Computed values

orthorhombic Al$_3$Pt$_5$ in Pbam, at the r2SCAN equilibrium geometry, lattice constants ordered c < a < b
functional: r2SCAN + Boltzmann transport with a constant mean free path
remark: not checked against measurements
Δρ$_⊥$/ρ$_0$ (orbital, averaged over three axes, Bλ = 100 T·nm): 1.4 %
Δρ$_⊥$/ρ$_0$ (orbital, averaged over three axes, Bλ = 1000 T·nm): 39 %
orbital LMR at B × MFP = 100 T nm (mean of three axes): 0.49 %
orbital LMR at B × MFP = 1000 T nm (mean of three axes): 9.8 %

dissociation of adsorbed CH$_3$CCH$_2$ into adsorbed CH$_3$CCH and H on Mo(110)
functional: RPBE//rev-vdW-DF2
remark: not checked against measurements
reaction energy with each species adsorbed separately: -1.21 eV

gaseous CoOI, name: iodooxocobalt
functional: PBE0-D3(BJ)//ωB97X-D3(BJ)
remark: not checked against measurements
adiabatic IP (cation undergoes rearrangement): 9.40 eV
adiabatic electron affinity: 2.75 eV

monoclinic ordered Hf$_{0.5}$Zr$_{0.5}$O$_2$ in Pc, migration of the Be interstitial, an ordered alloy, path: the lowest for long-range travel along one line, charge +2
functional: HSE06
remark: a rival form or path lies close; not checked against measurements
minimum eigenvalue of ΔP$_{ij}$ = P$_{ij}$(saddle) − ⟨P$_{ij}$(ground state)⟩, averaged over orientations, P being the elastic dipole tensor (positive for expansion): -4.6 eV
second-largest eigenvalue of the migration dipole tensor P$_{sad}$ − ⟨P$_{gs}$⟩, ground state averaged over its orientations, positive sign for dilation: -0.4 eV
ΔP$_{max}$, largest principal elastic dipole of the transition state after subtracting the orientation-averaged ground-state dipole (positive for dilatation of the crystal): 4.6 eV

aqueous oxidation of the Si-Si bond of Si(SiH3)2(OH)-SiH3 (a cluster model of silicon) by H2O2 with F⁻, microsolvated by 3 additional waters, 1 M etchant with its components preassociated, oxidation via a stepwise route
functional: PBE0-D3(BJ)/SMD//B3LYP-D4
remark: this method missed its lab check; the change with temperature is unreliable
log10 of the pseudo-first-order Eyring rate constant per bond in s⁻¹ at 80 °C and 1 mol/L preassociated etchant: 0.9

β-Ga2O3 in C2/m, interstitial F, charge -1, no free-carrier scattering, 1e20 defects/cm³, averaged over directions
functional: HSE06 (partly with r2SCAN force constants) + T-matrix and Boltzmann transport
remark: the same calculation in r2SCAN missed its lab check on dopants that give free carriers; the defect's scattering is probably a little low
κ$_L$ (300 K, massless defect, IFC perturbation only): 14.5 W/m·K

H-terminated Si(111), reaction AsH3(g) + H* → AsH2* + H2(g) (exchange with a surface group; the two bonds swap partners) at a surface Si atom, lateral cell size 1.15 nm²
functional: transition-state theory on HSE06-D3(BJ)//r2SCAN+rVV10 with a ωB97M-V cluster correction
remark: not checked against measurements
log10 of the number of barrier crossings per second per free site from the gas at 1 Torr and 400 °C: -12.7
log10 of the number of barrier crossings per second per free site from the gas at 1 Torr and 600 °C: -9.0
log10 of the number of barrier crossings per second per free site from the gas at 1 Torr and 800 °C: -6.6
log10 of the number of barrier crossings per second per free site from the gas at 1 Torr and 1000 °C: -5.0

dissociation of SiH$_2$N(C(CH$_3$)(NCH(CH$_3$)$_2$))(CH(CH$_3$)$_2$)* into SiHN(C(CH$_3$)(NCH(CH$_3$)$_2$))(CH(CH$_3$)$_2$)* and H* on Ni-terminated δ-Ni$_2$Si(100) (b < a < c setting)
functional: harmonic transition-state theory on r2SCAN+rVV10//rev-vdW-DF2
remark: the same calculation in rev-vdW-DF2 missed its lab check on barriers
log10 of the rate constant of the forward reaction in s⁻¹ at 200 °C: 10.2
log10 of the rate constant of the forward reaction in s⁻¹ at 300 °C: 10.8
log10 of the rate constant of the forward reaction in s⁻¹ at 400 °C: 11.1
log10(k$_{rev}$/s⁻¹) at 300 °C, per site at unit coverages: 10.1

amorphous Si3N4 with 4.3 NH2 and 4.3 NH per nm², tetrakis(ethylmethylamido)hafnium adsorbed on a full inhibitor layer of acetylacetone (enol) (bound by Hacac + NH2* → C5H7O2* + NH3; 3.4 per nm²), 1.16 nm² cell, gas at 10 Pa
functional: transition-state theory on optB88-vdW//r2SCAN+rVV10
remark: not checked against measurements; one patch of a glass that a learned potential made; the slab has a lower form; with estimated vibrations
log10 of the equilibrium fractional coverage by the intact molecule at 250 °C, ignoring reactions: -7.5

gas-phase negative ion formation via e⁻ + BH$_2$I → BH$_2$ + I⁻
functional: B2GP-PLYP-D3(BJ)//ωB97X-D3(BJ)
remark: not checked against measurements
thermochemical threshold at 0 K: 0.71 eV

reaction [SiO$_2$(OH)$_2$]²⁻ + C$_4$H$_6$O$_6$ ⇌ [Si(C$_4$H$_3$O$_6$)(OH)$_3$]²⁻ + H$_2$O in aqueous solution, ligand, in any protonation state: L-tartrate
functional: DLPNO-CCSD(T)/CBS//B3LYP-D4 plus ωB97M-V/SMD solvation with no outer waters
remark: not checked against measurements, and ωB97M-V/SMD's mean absolute error on binding constants is 8.1 log units
decimal logarithm of the equilibrium constant K at 25 °C: 30.2

methylated amorphous SiO$_2$ as a model for SiOCH, with 2.8 Si–CH$_3$ nm⁻² and 1.4 OH nm⁻², reaction [C4H9O3P]H* + Ru(EtCp)(dmpd) → [C4H9O3P]Ru(EtCp)* + Hdmpd (Ru(EtCp)(dmpd) = (2,4-dimethylpentadienyl)(ethylcyclopentadienyl)ruthenium) at a full inhibitor layer of butylphosphonic acid (bound by BuPO3H2 + OH* → PC4H10O3* + H2O; 0.7 per nm²), slab cell with a surface area of 1.45 nm²
functional: optB88-vdW//r2SCAN+rVV10
remark: not checked against measurements; one patch of a glass that a learned potential made; the slab may have a lower form; the top may be a constrained point on the way into the layer
E$_{TS}$ relative to the separated reactants: 0.58 eV

4H-SiC(0001), with one OH on each top Si atom, etch step (*C)3Si(OH) + HF(g) + HF(g) → (*C)3SiF + HF(g) + H2O(g) (HF replacing OH, with a second HF as the proton's relay), A = 0.98 nm² per surface cell
functional: r2SCAN+rVV10
remark: this method missed its lab check on barriers; on the hexagonally stacked one of this polytype's two terraces
reaction barrier with respect to the adsorbed reactant: 1.90 eV
transition state energy with respect to the separated reactants: 0.80 eV
backward barrier from the adsorbed product state: 2.08 eV

Hf substituting for one Ir atom at a depth of 0.8 Å in Si-terminated IrSi(011), axes chosen so that b < a < c
functional: RPBE on rescaled rev-vdW-DF2 geometries
remark: the same calculation in rev-vdW-DF2 missed its lab check on pure metals
ΔE$_{sub}$ (Hf from Hf(s), Ir to Ir(s)): 0.38 eV

amorphous InGaZnO4, Ga atom (bonded to 5 O; 2.33 Å from the defect) at an O vacancy holding two H (charge +2; as one H on metal and a hydroxyl; the missing O was bonded to 1 In and 2 Ga; nearest metals Ga at 1.9 Å, Ga at 2.1 Å, In at 2.3 Å, Zn at 2.9 Å and Zn at 3.1 Å)
functional: r2SCAN
remark: such values missed their lab check; a learned potential made the glass; includes a lasting rearrangement of the glass; the sign means little, as η is near 1
NQCC C_Q for Ga-71: -13.5 MHz
electric field gradient asymmetry parameter: 0.94

dissociation of adsorbed HCHO into adsorbed HCO and H on Rh(211)
functional: RPBE//rev-vdW-DF2
remark: not checked against measurements
reaction energy with each species adsorbed separately: -0.07 eV